Calculated properties

Formula & System & Method & net Hirshfeld charge on the Sb atom [e] & Hirshfeld charge on each CH3 ligand [e] & t-butyl Hirshfeld charge [e] \\
\hline
gaseous SbMe2(tBu) & name: (tert-butyl)dimethylantimony & ωB97X-D3(BJ) & 0.25 & -0.09 & -0.07 \\